Within HSE06 on r²SCAN geometries, an O atom (bonded to 2 In and 1 Ga; 2.86 Å from the defect) at an O vacancy (charge +2; the missing O was bonded to 3 In; nearest metals In at 2.3 Å, In at 2.4 Å, In at 2.8 Å, In at 3.6 Å and In at 3.6 Å) in amorphous In-Ga-Zn-O (In:Ga:Zn = 4:1:1) (remark: such values missed their lab check; a learned potential made the glass; includes a lasting rearrangement of the glass) is found to have a C_Q (e²qQ/h) of ¹⁷O of 6.11 MHz.
Within DFT-r2SCAN, Te-doped GaAlAs₂ (P-4m2, 1.56% of As sites substituted, 3.4×10²⁰ cm⁻³) (ordered alloy supercell, periodic charge-neutral doping, pristine r2SCAN lattice constants) (remark: the same calculation in HSE06 missed its lab check) is found to have an optical effective mass change with SOC relative to the value without SOC (undoped host, rigid bands, equal electron count) of 0.0 %.